DFT results

iron neptunium nitride FeNp2N3 [Immm, No. 71] | DFT-r2SCAN | reflectance (λ = 450 nm) 32 % | reflectance (λ = 550 nm) 34 % | reflectance (λ = 633 nm) 37 % | reflectance (λ = 650 nm) 38 %
Ca2LaZn2In2 [R-3m] | DFT-r2SCAN | worst-axis ρ0λ 39.4 ×10⁻¹⁶ Ω m²
alpha-Cd3P2 [P42/nmc] | DFT-r2SCAN | formation energy -0.15 eV atom⁻¹; vs experimental value: formation enthalpy = -113 kJ/mol (298 K)
calcium yttrium plutonium oxide CaYPuO6 [P-31c, No. 163] | r²SCAN+U | average Bader volume per Ca atom 12.8 Å^3 | average Bader volume per Y atom 12.9 Å^3 | average Bader volume per Pu atom 13.1 Å^3 | average Bader volume per O atom 15.7 Å^3
RbNp(AsO4)2 [R-3, No. 148] | r²SCAN+U | magnetization 0.11 T
SrPt2Al2 intermetallic [I4/mmm, No. 139] | DFT-r2SCAN | shear modulus 34.5 GPa | Young's modulus 92.5 GPa | Poisson's ratio σ 0.34 | ρ 8.91 g cm⁻³ | hydrostatic bulk modulus 96.8 GPa | universal anisotropy index A^U 0.24
cesium mercury oxide Cs2HgO2 [I4/mmm, No. 139] | r²SCAN+rVV10 | Vzz(Cs) 9.64 ×10²¹ V/m² | (Vxx − Vyy)/Vzz at the Cs site 0.00 | Cs quadrupolar coupling constant CQ (absolute value) 0.800 MHz | maximum cesium nuclear quadrupole resonance (NQR) frequency 0.171 MHz | Vzz(O) 14.1 ×10²¹ V/m² | (Vxx − Vyy)/Vzz at the O site 0.00
gallium tantalum oxide GaTaO4 [C2/m, No. 12] | DFT-r2SCAN | average Bader volume per Ga atom 7.2 Å^3 | average Bader volume per Ta atom 9.6 Å^3 | average Bader volume per O atom 14.2 Å^3
neodymium iridium germanide Nd2Ir3Ge5 [Ibam, No. 72] | DFT-r2SCAN | volume-normalized absorption cross section of a small nanosphere in water (400–700 nm) 12 μm²/μm³ | volume-normalized absorption cross section of a small nanosphere in water (700–1350 nm) 6.5 μm²/μm³
Ba2Co2PaO6 [R-3m] | r²SCAN+U shifted to the HSE06 gap | ordinary-ray index of refraction at a wavelength of 589 nm 2.10 | refractive index n in the crystallographic c direction at λ = 589 nm 2.29
potassium rhodium oxide KRhO2 [R-3m, No. 166] | DFT-r2SCAN | Vzz(K) -5.20 ×10²¹ V/m² | (Vxx − Vyy)/Vzz at the K site 0.00 | K quadrupolar coupling constant CQ (absolute value) 7.59 MHz | maximum potassium nuclear quadrupole resonance (NQR) frequency 3.79 MHz | Vzz(Rh) -1.74 ×10²¹ V/m² | (Vxx − Vyy)/Vzz at the Rh site 0.00
yttrium ruthenium iodide Y6RuI10 [P-1, No. 2] | r²SCAN+rVV10 | number of electrons in occupied 4d states per Y atom 2.0 | number of electrons in occupied 4d states per Ru atom 7.3 | DOS-weighted average of E − E_VBM over occupied Ru 4d states -2.17 eV | number of electrons in occupied 5p states per I atom 5.3 | DOS-weighted average of E − E_VBM over occupied I 5p states -4.15 eV
C12H24CuN10O8 [P-1, No. 2] | r²SCAN+rVV10 | number of electrons in occupied 3d states per Cu atom 9.2 | DOS-weighted average of E − E_VBM over occupied Cu 3d states -1.83 eV | number of electrons in occupied 2p states per C atom 2.6 | DOS-weighted average of E − E_VBM over occupied C 2p states -5.25 eV | number of electrons in occupied 2p states per O atom 5.0 | DOS-weighted average of E − E_VBM over occupied O 2p states -4.32 eV
hafnium cobalt silicide Hf2Co3Si [P6_3/mmc, No. 194] | DFT-r2SCAN | unscreened Drude plasma energy 3.25 eV | lowest principal unscreened plasma frequency 2.51 eV | lowest plasmon frequency 19.55 eV | Q_LSP (−ε′/ε″) at 633 nm 0.07 | solar energy absorption of an opaque layer 40 % | visible transmittance T_vis at a film thickness of 10 nm 21 %
cubic elpasolite Cs2NaYF6 | DFT-r2SCAN | bulk modulus K 38 GPa
ZnNi7Fe16O32 [P1] | r²SCAN+U | Vzz(Zn) -1.56 ×10²¹ V/m² | (Vxx − Vyy)/Vzz at the Zn site 0.61 | Zn quadrupolar coupling constant CQ (absolute value) 4.61 MHz | maximum zinc nuclear quadrupole resonance (NQR) frequency 1.30 MHz
titanium ruthenium silicide TiRuSi [Pnma, No. 62] | DFT-r2SCAN | stiffness coefficient c11 278 GPa | stiffness coefficient c12 105 GPa | stiffness coefficient c13 160 GPa | stiffness coefficient c22 304 GPa | stiffness coefficient c23 217 GPa | stiffness coefficient c33 313 GPa
Ta11Nb intermetallic [Cmmm, No. 65] | DFT-r2SCAN | spectral position of the reflectivity minimum 550 nm | reflectance at the dip 35 %
K2TiSi3O9 [R3] | r²SCAN shifted to the HSE06 gap | zero-frequency electronic refractive index 1.65 | optical dielectric constant 2.71 | n at 589 nm 1.67 | birefringence Δn at long wavelengths 0.027 | Δn(589 nm) 0.030 | Vd 39
magnesium nickel iron oxide MgNiFe4O8 [C2/m, No. 12] | r²SCAN+U shifted to the HSE06 gap | zero-frequency electronic refractive index 2.18 | optical dielectric constant 4.74 | n at 589 nm 2.29 | birefringence Δn at long wavelengths 0.055 | Δn(589 nm) 0.069 | direct optical absorption onset E_onset at 1 μm⁻¹ 3.23 eV
BaCuSn3 intermetallic [I4mm, No. 107] | DFT-r2SCAN | worst-axis ρ0λ 80.8 ×10⁻¹⁶ Ω m²
Y2ScCu [Pnma] | DFT-r2SCAN | Fermi-level DOS projected onto Y 4d orbitals (per eV per Y atom) 0.39 | Fermi-level DOS projected onto Sc 3d orbitals (per eV per Sc atom) 0.53 | Fermi-level DOS projected onto Cu 3d orbitals (per eV per Cu atom) 0.046
ZnTeO4 [C2/c, No. 15] | DFT-r2SCAN | hole mass 6° off the a-axis 1.4 m_e | hole effective mass mh* at 6° from the (001) normal 16 m_e | b-axis hole mass mh,b 16 m_e
yttrium aluminum silicide Y2AlSi [Pmc2_1, No. 26] | DFT-r2SCAN | bulk modulus K 80 GPa